- Sc₂CSb (P6₃/mmc, no. 194): SCAN density of states within about 0.2 eV of the Fermi level 0.285 states/eV per atom
- BaIrNiCu (R3m), +0.8% biaxial strain in the (0001) plane: GGA-PBEsol density of states within about 0.2 eV of the Fermi level 0.742 states/eV per atom, energy relative to the unstrained cell 2.454 meV/atom, mean in-plane stress, positive in tension 2.369 GPa
- Ga5N2As3 (R3m): HSE06 hybrid DFT density of states within about 0.2 eV of the Fermi level 0.068 states/eV per atom
- Ti₂Ni (I4/mcm, no. 140), cell parameters taken from Hf₂Ni: r²SCAN+SOC density of states within about 0.2 eV of the Fermi level 1.741 states/eV per atom
- TiMoS2Te2 (P3m1), +4.5% shear strain between [11-20] and [0001]: DFT-LDA density of states within about 0.2 eV of the Fermi level 0.394 states/eV per atom
- CrFe₄Ni (F4̄3m, no. 216): GGA-PBEsol (remark: doubtful) density of states within about 0.2 eV of the Fermi level 0.821 states/eV per atom, spin polarisation near the Fermi level -21.24 %, shear modulus (Hill average) 121.1 GPa, Young's modulus (Hill average) 300.3 GPa, elastic constant C11 325.8 GPa, elastic constant C12 125.1 GPa
- ZrW₂S₂Se₄ (C2, no. 5): r²SCAN+rVV10 density of states within about 0.2 eV of the Fermi level 0.616 states/eV per atom
- NbNi₂ (Immm, no. 71): DFT-LDA density of states within about 0.2 eV of the Fermi level 0.736 states/eV per atom, mean Fermi velocity 3.592 10⁵ m/s
- Sr₂RuZnO₆ (C2/m, no. 12): WC density of states within about 0.2 eV of the Fermi level 0.428 states/eV per atom, spin polarisation near the Fermi level 92.66 %, largest spin moment on one atom 1.203 μB
- MoVP (P6̄2m, no. 189), cell parameters taken from NbVP: GGA-PBEsol density of states within about 0.2 eV of the Fermi level 0.908 states/eV per atom
- VPt (Pm3̄m, no. 221): r2SCAN meta-GGA density of states within about 0.2 eV of the Fermi level 1.295 states/eV per atom, mean Fermi velocity 3.595 10⁵ m/s, spin polarisation near the Fermi level 57.21 %, largest spin moment on one atom 2.055 μB, energy relative to the Pmma structure 207.0 meV/atom
- BaMgAl3 (I-4m2), on the lattice of BaMgGa3: HSE06 hybrid DFT density of states within about 0.2 eV of the Fermi level 0.291 states/eV per atom
- NbZr₃N₄ (Pmmm, no. 47), cell parameters taken from HfZr₃N₄: HSE12s density of states within about 0.2 eV of the Fermi level 0.327 states/eV per atom
- BaPt₄In (F4̄3m, no. 216): r²SCAN+SOC density of states within about 0.2 eV of the Fermi level 0.339 states/eV per atom
- K2NiF4-type Ba₂RuO₄ (I4/mmm, no. 139): AM05 density of states within about 0.2 eV of the Fermi level 0.562 states/eV per atom
- ZrS (P4/nmm, no. 129): r2SCAN meta-GGA density of states within about 0.2 eV of the Fermi level 0.656 states/eV per atom
- V5Pd (Cmmm), at 3 GPa: HSE06 hybrid DFT density of states within about 0.2 eV of the Fermi level 0.590 states/eV per atom
- Ti₄C₃Si (Pmm2, no. 25): HISS+SOC density of states within about 0.2 eV of the Fermi level 0.154 states/eV per atom
- Nb5Ru (P4/mmm), +1.6% uniaxial strain along [100]: r2SCAN meta-GGA density of states within about 0.2 eV of the Fermi level 0.759 states/eV per atom, energy relative to the unstrained cell 2.275 meV/atom, uniaxial stress, positive in tension 2.857 GPa
- TiRhCuGa (F4̄3m, no. 216), +1.2% (111) biaxial strain: r2SCAN meta-GGA density of states within about 0.2 eV of the Fermi level 0.758 states/eV per atom, mean Fermi velocity 3.027 10⁵ m/s, energy relative to the unstrained cell 3.818 meV/atom, mean in-plane stress, positive in tension 3.588 GPa
- A15 Nb₃Sn: DFT-LDA density of states within about 0.2 eV of the Fermi level 1.452 states/eV per atom
- RuNiSn₄ (R3̄m, no. 166): DFT-LDA density of states within about 0.2 eV of the Fermi level 0.524 states/eV per atom
- TiZn₂ (P6̄2m, no. 189): HSE06 hybrid DFT (remark: doubtful: the average over energy may be far from the value at the Fermi level itself, and can even change the other way) density of states within about 0.2 eV of the Fermi level 0.208 states/eV per atom
- ZrNb3C2P2 (P3m1), on the lattice of TiNb3C2P2: r2SCAN meta-GGA density of states within about 0.2 eV of the Fermi level 0.230 states/eV per atom